DFT results

Task: estimate the r2SCAN meta-GGA result for clerite (MnSb$_{2}$S$_{4}$).
Answer: max. atomic-sphere spin moment m$_{s}$ 4.29 μ_B and altermagnetic stabilisation energy, min E$_{other}$ − min E$_{AM}$ -10 meV per magnetic atom